Calculated properties

[PET-OMAD-S (machine-learned potential)] tetragonal HfTaAg (P4/nmm, no. 129): shear modulus (Hill average) = 51.18 GPa, Young's modulus (Hill average) = 136.2 GPa, elastic constant C11 = 170.7 GPa, elastic constant C12 = 119.0 GPa, elastic constant C13 = 110.2 GPa, elastic constant C33 = 188.4 GPa
[rev-vdW-DF2] AsOF (P21), +1% biaxial strain in the (010) plane: hole mass (harmonic mean over directions) = 1.935 m_e, energy relative to the unstrained cell = -0.069 meV/atom, mean in-plane stress, positive in tension = 0.275 GPa
[r2SCAN] rhombohedral PdAlSn (R3m, no. 160): density = 7.515 g/cm³, mean distance to the nearest neighbour = 2.645 Å, lattice constant a = 3.182 Å, lattice constant c = 19.06 Å, mean distance from the Al site to its 3 nearest neighbours = 2.534 Å
[MACE-MPA-0 (machine-learned potential)] tetragonal Ag2TlO4 (I4_1/a, no. 88): shear modulus (Hill average) = 29.72 GPa, Young's modulus (Hill average) = 80.86 GPa, elastic constant C11 = 160.4 GPa, elastic constant C12 = 85.20 GPa, elastic constant C13 = 65.95 GPa, elastic constant C33 = 125.9 GPa